r²SCAN run on AgMn3Cr8S16 (R3m) finished: bulk modulus B0 = 90 GPa
r²SCAN run on NbRh4Pt2 (P1) finished: nearest-neighbour Nb–Rh distance = 2.63 angstrom, Rh–Rh nearest-neighbor distance = 2.69 angstrom, nearest-neighbour Rh–Pt distance = 2.70 angstrom, Pt–Pt nearest-neighbor distance = 2.72 angstrom
HSE06 run on BaTi4N6 (Cmcm) finished: theoretical band gap = 1.08 eV
r²SCAN run on MoSn2 (P6222) finished: elastic modulus c11 = 228 GPa, elastic modulus c12 = 67.6 GPa, elastic modulus c13 = 76.9 GPa, elastic modulus c33 = 237 GPa, elastic modulus c44 = 71.6 GPa
r²SCAN run on Fr2NaGdF6 (Fm-3m) finished: nearest-neighbour Gd–F distance = 2.23 angstrom, nearest-neighbour Na–F distance = 2.37 angstrom, nearest-neighbour Fr–F distance = 3.25 angstrom
r²SCAN run on Ti(TeO3)2 (P21/c) finished: principal EFG component Vzz at the Ti site = -0.88 ×10²¹ V/m², ηQ(Ti) = 0.86, modulus of the titanium nuclear quadrupole coupling e²Qq/h = 5.26 MHz, highest zero-field quadrupole resonance frequency of the Ti nuclei = 1.04 MHz, principal EFG component Vzz at the Te site = -46.2 ×10²¹ V/m², ηQ(Te) = 0.08
r²SCAN run on ScPd2Al (P4/mmm) finished: imaginary dielectric function ε2 (interband only) at 3 eV = 8.3, imaginary dielectric function ε2 (interband only) at 5 eV = 8.4
r2SCAN+rVV10 run on K3LaCe2S6 (C2/m) finished: electron band mass = 2.90 m0